At the optB88-vdW//r2SCAN+rVV10 level, the reaction C11H19O2* + H2O → Hthd + OH* at a full inhibitor layer of 2,2,6,6-tetramethyl-3,5-heptanedione (enol) (bound by Hthd + NH2* → C11H19O2* + NH3; 1.7 per nm²) on a-Si3N4 with an areal density of 4.3 per nm² for NH2 and 4.3 per nm² for NH (lateral cell area: 1.16 nm²) (remark: r2SCAN+rVV10 missed its lab check on layers' densities and losses; its edge-sharing tetrahedra may be unusually reactive; one patch of a glass that a learned potential made; the slab has a lower form) shows a transition-state level, with the zero of energy at the separated reactants of 0.59 eV and a reaction energy from the separated reactants to the separated products of 0.46 eV.